First-principles data

| compound | space group | system | functional | remark | result | observed |
|---|---|---|---|---|---|---|
| TiNbO4 | Cmmm | (010) slab, 6.8 Å thick film | GGA-PBEsol | - | density of states N(E) averaged over approximately E_F ± 0.2 eV 0.686 states/eV per atom | - |
| NiFe | C2/m | - | r²SCAN | - | density of states N(E) averaged over approximately E_F ± 0.2 eV 0.780 states/eV per atom; Fermi velocity averaged over the Fermi surface 3.428 10⁵ m/s; DOS spin polarization near E_F -65.05 %; largest on-site spin moment 2.961 μ_B | Fe0.5Ni0.5 (alloy, Fm-3m): ordered moment = 2.54 μB (single crystal, for Fe, 300 K, disordered, neutron scattering) |
| SrLa | P-6m2 | (11-20) slab, 9.6 Å thick film | GGA-PBE | - | density of states N(E) averaged over approximately E_F ± 0.2 eV 1.823 states/eV per atom | - |
| Zn | - | thin (0001)-oriented layer, about 7 Å thick, with mercury in place of the outermost zinc | WC | doubtful | density of states N(E) averaged over approximately E_F ± 0.2 eV 0.272 states/eV per atom | - |